Simulation summary

With r2SCAN+rVV10, we obtain for monoclinic Ni2YB2 (#15) an occupied Ni d-state mismatch relative to palladium of 0.50 eV.
With r2SCAN meta-GGA, we obtain for cubic AlNi2Si (#225) an occupied Ni d-state mismatch relative to palladium of 0.40 eV.